Simulation summary

Q: What does AM05 give for a (11-20) slab of ordered Ge<sub>0.25</sub>Si<sub>0.75</sub> (R3m) (H-terminated 7.8 Å slab)?
A: The calculated bandgap energy is 1.13 eV.

Task: estimate the LDA result for Sn<sub>2</sub>GeC<sub>3</sub>Si<sub>4</sub> (Cm) (remark: doubtful: it includes the strain energy of another functional's geometry).
Answer: E<sub>form</sub> 0.34 eV per atom

Q: What does LDA give for substitutional bismuth on the tellurium site (site 1 of 5) in ordered W<sub>0.25</sub>Mo<sub>0.75</sub>Se<sub>0.75</sub>Te<sub>1.25</sub> (P3m1) (1/15 substitution) (remark: doubtful: it includes the strain energy of another functional's geometry)?
A: The ΔE<sub>sub</sub> is 1.28 eV.

Task: estimate the PBEsol result for a (101) slab of ZrSiSe (P4/nmm) (thickness t = 13.2 Å).
Answer: calculated bandgap energy 0.00 eV

Task: estimate the LDA result for the (11-20) surface of NbW2CN2 (P-6m2) (7.2 Å film).
Answer: specific surface energy 3.44 J m-2

Task: estimate the PBEsol result for a (001) slab of ordered TiGe<sub>0.5</sub>Si<sub>1.5</sub> (P2/c) (thickness t = 8.6 Å).
Answer: specific surface energy 2.01 J m-2

Task: estimate the r2SCAN result for a (100) slab of Hf<sub>3</sub>CN<sub>2</sub> (C2/m) (thickness t = 9.7 Å).
Answer: vacuum work function 3.34 eV

Task: estimate the PBE+D3(BJ) result for Ge<sub>5</sub>SiAsP<sub>5</sub> (Cm).
Answer: E<sub>form</sub> -0.04 eV per atom

Q: What does PBEsol give for the (010) surface of alpha-V2O5 (Pmmn) (11.5 Å film)?
A: The conduction band minimum below the vacuum level is 5.47 eV.
When V2O5 (Pmmn) is measured, the electron affinity is 6.46 eV.

Q: What does WC give for a (110) slab of Ta<sub>2</sub>WRu (P4/mmm) (thickness t = 6.7 Å) (remark: doubtful)?
A: The density of states within about 0.2 eV of the Fermi energy is 0.883 states/eV per atom.

Task: estimate the PBE result for a (010) slab of monoclinic HfO<sub>2</sub> (thickness t = 5.2 Å).
Answer: conduction band minimum below the vacuum level 1.41 eV
When HfO2 (phase not stated) is measured, the electron affinity is 2.5 eV.

Task: estimate the LDA result for a 2D form of alpha-SnO (1 ML).
Answer: cleaving energy 0.59 J m-2

Q: What does PBE give for a neutral C vacancy in Si4CGe3 (Amm2) (32-atom cell)?
A: The mean outward relaxation of the nearest neighbours around the defect is -0.025 angstrom and the largest displacement of a host atom is 0.293 angstrom.

Task: estimate the PBE result for the (11-20) surface of RuNi (R-3m) (9.2 Å film).
Answer: density of states within about 0.2 eV of the Fermi energy 1.807 states/eV per atom

Q: What does r2SCAN give for ordered PbCd<sub>1.5</sub>Hg<sub>0.5</sub>SeTe<sub>2</sub> (Cm)?
A: The m<sub>h</sub>* (harmonic average over directions) is 0.547 m0 and the PbCd<sub>2</sub>SeTe<sub>2</sub>–PbHg<sub>2</sub>SeTe<sub>2</sub> mixing energy (Cm endmembers as reference) is -2.141 meV per atom.

Q: What does PBEsol give for a (110) slab of W<sub>2</sub>Cr<sub>5</sub> (C2/m) (thickness t = 12.0 Å) (remark: doubtful)?
A: The vacuum work function is 4.51 eV.

Task: estimate the revPBE+D3(BJ) result for a 2D form of BN.
Answer: conduction band minimum below the vacuum level 1.09 eV

Task: estimate the rigid-ion Morse (force field) result for a (100) slab of tetragonal ZrO<sub>2</sub> (thickness t = 5.3 Å) (remark: doubtful).
Answer: specific surface energy 2.53 J m-2
Measurements on ZrO2 (tetragonal, P42/nmc) find a mean surface energy of 0.9 J/m² (nanostructure, surface enthalpy, nanocrystalline samples, area from XRD crystallite size, oxide melt solution calorimetry).

Q: What does AM05 give for Cs<sub>5</sub>Ca<sub>2</sub>As<sub>3</sub> (I4/mmm) (remark: doubtful: the gap is so narrow that the bands may be inverted)?
A: The electron band mass is 0.23 m0.

Q: What does PBEsol give for a (010) slab of ordered Sb<sub>2</sub>S<sub>1.5</sub>Te<sub>1.5</sub> (Cm) (thickness t = 6.1 Å)?
A: The mean nearest-neighbour distance is 2.598 angstrom, the vertical distance between the film's topmost and bottommost nuclei is 6.138 angstrom and the shortest nearest-neighbor distance is 2.345 angstrom.

Task: estimate the PBEsol result for a (010) slab of PtPdSi (C2/m) (thickness t = 5.9 Å).
Answer: density of states within about 0.2 eV of the Fermi energy 0.341 states/eV per atom

Q: What does vdW-DF-cx give for ordered W<sub>0.5</sub>Mo<sub>0.5</sub>S<sub>1.5</sub>Se<sub>0.5</sub> (Cm) (remark: doubtful)?
A: The electron band mass is 0.59 m0.

Task: estimate the LDA result for a thin (10-11)-oriented layer of Sb (thickness t ≈ 11 Å) (remark: doubtful: a label or description may not fit the structure that was computed).
Answer: vacuum work function 4.78 eV

Q: What does PBE give for substitutional copper on the magnesium site in MgZn<sub>2</sub>O<sub>3</sub> (I-4m2) (1/5 substitution)?
A: The total magnetic moment per cell is 1 μB and the largest single-site spin moment (m<sub>max</sub>) is 0.548 μB.